First-principles data

formula; symmetry; case; functional; substitution energy [eV]
Cu2HgGeSe2Te2; C2, no. 5; thallium-for-mercury substitution, 1 in 4; GGA-PBEsol; 0.37